Crystal  Space group  System  Theory  Remark  Isotropic component of the aluminum-27 hyperfine interaction [MHz]  ²⁷Al anisotropic hyperfine constant b (A∥ = a + 2b) [MHz]
alpha-Al2O3  R-3c  Mg on Al's site next to a vacancy of Al, charge -1, spin 1/2, about C1 symmetry, nucleus: Al with 6 O at 1.82 to 2.03 Å, 1.86 Å from the atom with the most spin  PBEsol on HSE06 geometries  the ground state is unsure; the isotropic part lacks core polarization  -15.1  0.91
wurtzite AlN  P63mc  vacancy of N, charge +2, spin 1/2, about C3v symmetry, nucleus: Al with 3 N at 1.83 to 1.84 Å, with the most spin, mean of 3 alike  r²SCAN on HSE06 geometries  the isotropic part lacks core polarization  56.1  11.5